TaW$_5$ [No. 65], at 6 GPa by CHGNet 0.3.0 (machine-learned potential) => lowest q = 0 optical phonon frequency ν$_{opt}$ (minus sign if imaginary) 66.34 cm^-1
Al$_3$CuSc$_2$ [No. 187] by PBEsol => formation energy from the elements -0.44 eV/atom
Bi$_4$S$_3$Sb$_2$ [No. 164] by LDA => theoretical E$_g$^dir 0.592 eV
α-tungsten diphosphide, (100) plane strained biaxially by +3% by PET-OMat-S (machine-learned potential) => lowest q = 0 optical phonon frequency ν$_{opt}$ (minus sign if imaginary) 124.8 cm^-1